First-principles data

When a surface O atom (bonded to H and Si, and to Hf of the adsorbate; 0.7 Å below the adsorbate-free surface's top heavy atom) beside the adsorbed product of the step O-H* + O-Hf(OH)3* → (O)2Hf(OH)2* + H2O (earlier: HfCl4 binds at O-H and loses Cl as HCl, then H2O replaces the grafted group's Cl with OH, releasing HCl (three times)) on amorphous SiO₂ surface at a coverage of 4.1 OH per nm² (coverage 0.69 × 10¹⁴ cm⁻²) is calculated with r2SCAN on r2SCAN+rVV10 geometries (remark: one small patch, and a learned potential made the glass; the surface is metastable, as it has a lower form; the product may have lower forms), the O Bader charge (ground state) is -1.44 e and the atoms-in-molecules (AIM) charge on O with the core vacancy present and its charge counted is -1.02 e.